Calculated properties

| Compound | System | Method | Remark | Result |
|---|---|---|---|---|
| thermal ALD of NiSi2 on Si-terminated NiSi2(111) using NiCp(NO) and Si2H6 dosed in that order | doses: 10 Pa for 2 s then 100 Pa for 10 s, with 5 s purges | a mean-field microkinetic model on r2SCAN+rVV10//rev-vdW-DF2 (worse than guessing on published processes) | this model missed its lab check; growth from the precursor alone may be false; the model has no sink for the precursor's carbon, so any that stays limits growth; saturation is unsure, as dense layers rebuild the surface; no growth of NiSi2, with solid SiO2 favoured; that may be false, as this functional puts deposition too far uphill | net Si deposition per ALD cycle at 400 °C 0.0090 atoms/nm² |
| thermal ALD of Ti5Si3 on Si/Ti-terminated Ti5Si3(0001) from Ti(CH3CH(CH3)O)4, then Si2H6 | doses: 10 Pa for 2 s then 100 Pa for 10 s, with 5 s purges | a mean-field microkinetic model on optB88-vdW//rev-vdW-DF2 (worse than guessing on published processes) | this model missed its lab check; the model has no sink for the precursor's carbon, so any that stays limits growth; no growth of Ti5Si3, with solid SiO2 favoured; that may be false, as this functional puts deposition too far uphill | net Si deposition per ALD cycle at 200 °C 0.00 atoms/nm²; net Ti deposition per ALD cycle at 200 °C 0.00 atoms/nm²; net Si deposition per ALD cycle at 300 °C 0.00 atoms/nm²; net Ti deposition per ALD cycle at 300 °C 0.00 atoms/nm² |
| thermal ALD of TiSi2 on Si-terminated C49-TiSi2(021) (axes a < c < b) from Ti(C6H6)2, then SiH2I2 | doses: 10 Pa for 2 s then 100 Pa for 10 s, with 5 s purges | a mean-field microkinetic model on optB88-vdW//rev-vdW-DF2 (worse than guessing on published processes) | this model missed its lab check; growth from the precursor alone may be false; the model has no sink for the precursor's carbon, so any that stays limits growth; some by-products' volatility is assumed; no growth of TiSi2, with solid SiC favoured; that may be false, as this functional puts deposition too far uphill; the lack of growth may be false, as a ligand can't leave in the model | net Si deposition per ALD cycle at 100 °C 0.00 atoms/nm²; net Ti deposition per ALD cycle at 100 °C 0.00 atoms/nm² |
| thermal ALD of TiSi with Ti(C6H6)2 precursor followed by Si3H8 co-reactant on TiSi(210) (Si termination, cell with b < c < a) | doses: 10 Pa for 2 s then 100 Pa for 10 s, with 5 s purges | a mean-field microkinetic model on optB88-vdW//rev-vdW-DF2 (worse than guessing on published processes) | this model missed its lab check; the model has no sink for the precursor's carbon, so any that stays limits growth; no growth of TiSi, with solid C favoured; that may be false, as this functional puts deposition too far uphill | net Si deposition per ALD cycle at 300 °C 0.0070 atoms/nm²; net Ti deposition per ALD cycle at 300 °C 0.00 atoms/nm²; net Si deposition per ALD cycle at 400 °C 0.00 atoms/nm²; net Ti deposition per ALD cycle at 400 °C 0.00 atoms/nm² |